Computed values

## Σ = 3 (111) boundary in elemental copper
r2SCAN results
grain-boundary energy γGB: 0.0301 J m-2
excess volume: 0.00918 Å
specific resistance: 0.02888 fΩ m²

## As for Si in plane 3 (site 3, with 4 Si as neighbours) at a contact of amorphous Co0.50Si0.50 on Si, sample 2
HSE06 with spin–orbit coupling results
segregation energy E_seg from the bulk: -0.86 eV
electron Schottky barrier shift ΔφBn: -0.748 eV

## arsenic dopant replacing silicon at site 1 of atomic plane 5 (coordinated by 4 Si) at the interface between silicon and amorphous Pt0.50Si0.50, sample 3
r2SCAN (VASP, relaxed, k points: 6, spin orbit: False) results
segregation energy E_seg from the bulk: -0.622 eV
electron Schottky barrier shift ΔφBn: -1.22 eV
excess volume introduced by the dopant: 2.46 Å^3

## wide sample 10 of the Si/amorphous Ti0.50Si0.50 junction with Si replaced by In at site 10 of the film (coordination shell of 4 Ti and 3 Si)
HSE06 with spin–orbit coupling results
segregation energy E_seg from the bulk: -1.71 eV
electron Schottky barrier shift ΔφBn: -0.0214 eV

## the reaction of HF with F2(H3SiO)Si-OSiH3
CCSD(T) at the basis limit results
barrier: 0.874 eV
reaction energy ΔE: -0.099 eV

## O on Ti(0001) under -2% strain
PET-MAD (a learned potential) results
adsorption energy ΔE_O at θ = 1/4 ML: -7.03 eV
differential adsorption energy of oxygen on going from 1/4 to 1/2 monolayer: -6.98 eV
O adsorption energy (θ = 1/2 → 1 ML): -6.24 eV
ν⊥(O) at 1/4 ML: 495 1/cm

## O2 on an initially clean platinum (111) face
BEEF-vdW (Quantum ESPRESSO) results
O2 dissociation activation energy Ea: 0.00 eV
dissociative adsorption energy of O2: -1.87 eV
work function of the surface before the arrival of O2: 5.91 eV

## Si hopping along O-Si⁴⁺-O at a Si(110)/SiO2 interface, model A (around 8: Si-O-Si 129° and 153°)
PET-MAD (a learned potential) results
defect formation energy E_form, taking the atom in crystalline silicon as the reference: 3.81 eV
energy difference for the hop (final minus initial): -0.300 eV

## a-Ti0.50Si0.50/Si contact sample #3 with Si-site B in the film (site #2, neighbors 4 × Ti, 4 × Si)
a tunnelling model on HSE06 with spin–orbit coupling results
log₁₀(ρc in Ω·cm²): -7.95

## O on W(110) under +8% strain
PET-MAD (a learned potential) results
adsorption energy ΔE_O at θ = 1/4 ML: -5.08 eV
differential adsorption energy of oxygen on going from 1/4 to 1/2 monolayer: -4.98 eV
O adsorption energy (θ = 1/2 → 1 ML): -4.49 eV
ν⊥(O) at 1/4 ML: 449 1/cm

## O–Si(IV)–O hop of sulfur around site 80 (∠Si–O–Si = 138° and 139°) in model C of amorphous SiO2
PET-MAD (a learned potential) results
defect formation energy E_form, taking the atom in crystalline silicon as the reference: 2.47 eV
energy difference for the hop (final minus initial): -0.0541 eV

## Σ5(310) grain boundary in W with B at interstitial site 1 and a vacancy at the tight site
PET-MAD (a learned potential) results
E_seg per defect: -2.07 eV
grain-boundary energy γGB: 1.17 J m-2
excess volume: 0.984 Å

## amorphous Ti0.50(Si,Ge)0.50 contact to Si0.5Ge0.5 with Ge replaced by In at film site 1 (neighbouring atoms 1 Ti, 2 Ge and 2 Si, sample 19)
PET-MAD (a learned potential, unrelaxed) results
segregation energy E_seg from the bulk: -0.323 eV

## Σ5(210) rhodium grain boundary with fluorine occupying interstitial position 1
LDA (CP2K, on a learned potential's structure) results
specific resistance: 0.4889 fΩ m²

## gallium dopant replacing silicon at site 1 of atomic plane 4 (coordinated by 4 Si) at the interface between silicon and amorphous Ti0.33Si0.67, sample 1
r2SCAN (VASP, unrelaxed, k points: 4) results
segregation energy E_seg from the bulk: -0.202 eV
electron Schottky barrier shift ΔφBn: 0.543 eV

## a Σ3(111) grain boundary in Ir with Si for its tight atom
PET-MAD (a learned potential) results
E_seg per defect: -0.298 eV
excess volume: 1.70 Å

## O/Ru(0001) after exposure to 30 L of O2 at 450 K
r2SCAN (VASP, hop ceiling: 10) results
differential O adsorption energy at the final coverage: -2.40 eV
average O adsorption energy: -2.75 eV

## Si(0)-Si(+2)-NH diffusion step of C at the (001)-oriented Si/SiO2 interface (NH instead of O, structural model A, entry no. 47, 2.36 Å Si-Si bond, 147° Si-O-Si angle) with +2.0% strain applied
PET-MAD (a learned potential) results
energy difference for the hop (final minus initial): 1.67 eV
migration barrier Em: 2.54 eV

## arsenic dopant replacing silicon at site 2 of atomic plane 4 (coordinated by 4 Si) at the interface between silicon and amorphous Ti0.50Si0.50, sample 11
a tunnelling model on HSE06 with spin–orbit coupling results
log₁₀(ρc in Ω·cm²): -9.41

## Σ13(320) grain boundary in Mo with C in hole 1 and C in hole 2 and C in hole 3 and C for its tight atom
PET-MAD (a learned potential) results
E_seg per defect: -1.30 eV
grain-boundary energy γGB: -0.631 J m-2
excess volume: 0.695 Å

## Ga for Si in plane 4 (site 1, with 2 Ge and 2 Si as neighbours) at a contact of amorphous Ti0.50(Si,Ge)0.50 on Si0.5Ge0.5, sample 1
a tunnelling model on r2SCAN (VASP, relaxed, k points: 4) results
log₁₀(ρc in Ω·cm²): -9.38

## amorphous Ti0.50(Si,Ge)0.50 contact to Si0.5Ge0.5 with Ge replaced by Se at film site 2 (neighbouring atoms 5 Ti, 1 Ge and 1 Si, sample 10)
PET-MAD (a learned potential, unrelaxed) results
segregation energy E_seg from the bulk: -2.06 eV

## O–Sb–O migration pathway of sodium around site 17 in Sb-doped amorphous SiO2 (Sb in place of Si⁴⁺, model D, Si–O–Si angles of 116° and 177°)
PET-MAD (a learned potential) results
defect formation energy E_form, taking the atom in crystalline silicon as the reference: -5.30 eV
energy difference for the hop (final minus initial): 0.124 eV

## Ru (10-11) GB in a 3× supercell with O at both interstitial site 3 and the small-volume substitutional site
PET-MAD (a learned potential) results
E_seg per defect: -0.657 eV
grain-boundary energy γGB: -0.134 J m-2
excess volume: 0.449 Å